Computed values

Q: What does r2SCAN shifted to the HSE06 gap+SOC give for tetragonal CsRb₂TaPo₄ (I4̄2m)?
A: The long-wavelength index of refraction is 2.48, the ε_inf is 6.15, the index of refraction n for 589 nm light is 2.88, the zero-frequency electronic birefringence Δn(0) is 0.026, the birefringence value (Δn) at λ = 589 nm is 0.042 and the photon energy at which the direct absorption coefficient reaches 1 μm⁻¹ is 1.32 eV.

Task: estimate the r2SCAN shifted to the HSE06 gap result for orthorhombic Ba₂AgF₆ (Cmce).
Answer: long-wavelength index of refraction 1.69, ε_inf 2.86, index of refraction n for 589 nm light 1.77, zero-frequency electronic birefringence Δn(0) 0.060, birefringence value (Δn) at λ = 589 nm 0.143 and Abbe's number 6.1

Q: What does r2SCAN+U+rVV10 shifted to the HSE06 gap give for monoclinic MgFe₂Br₈ (C2/m)?
A: The long-wavelength index of refraction is 1.98, the ε_inf is 3.90, the index of refraction n for 589 nm light is 2.12, the zero-frequency electronic birefringence Δn(0) is 0.153, the birefringence value (Δn) at λ = 589 nm is 0.239 and the Abbe's number is 6.4.

Task: estimate the r2SCAN shifted to the HSE06 gap+SOC result for tetragonal LiBiMo₂O₈ (I4̄).
Answer: long-wavelength index of refraction 2.31, ε_inf 5.36, index of refraction n for 589 nm light 2.42, zero-frequency electronic birefringence Δn(0) 0.102, birefringence value (Δn) at λ = 589 nm 0.128 and Abbe's number 16